When tetragonal CaPtAuAl2 intermetallic in P4/nmm is calculated with r²SCAN, the Pt–Al nearest-neighbor distance is 2.44 Å, the Au–Al nearest-neighbor distance is 2.58 Å and the Ca–Al nearest-neighbor distance is 3.31 Å.
We ran r2SCAN+rVV10 on triclinic C8H6ClNO4 in P-1 and found that its C–H nearest-neighbor distance is 1.08 Å, its C–O nearest-neighbor distance is 1.22 Å, its O–N nearest-neighbor distance is 1.22 Å, its shortest C–C distance is 1.38 Å and its C–Cl nearest-neighbor distance is 1.72 Å.